Calculated properties

Calculations on Au4AlGa3O8 [P1] with DFT-PBEsol yield an enthalpy of formation of -1.1 eV atom⁻¹.